{"formula": "ScAl2N3", "sg": "I-4m2", "case": "-1% uniaxial strain along [110]", "xc": "SevenNet-0 (machine-learned potential)", "strain energy E_s [meV/atom]": 0.418, "σ_uniaxial (tensile > 0) [GPa]": -1.097}
{"formula": "ordered PbSe0.25S0.75", "sg": "Pm-3m", "xc": "GGA-PBEsol", "transverse elastic wave velocity in the polycrystal [km s⁻¹]": 1.997, "elastic Debye temperature θ_D [K]": 222.0}
{"formula": "TaZr2C2N", "sg": "P3m1", "case": "at the lattice parameters of HfZr2C2N", "xc": "GGA-PBEsol", "mean nearest-neighbor separation [Å]": 2.271, "mean distance d_avg of the 6 nearest atoms from the Ta site [Å]": 2.250}
{"formula": "InGaAl2N4", "sg": "P-42m", "xc": "GGA-PBEsol", "calculated smallest valence-to-conduction band gap at the same k-point [eV]": 1.890}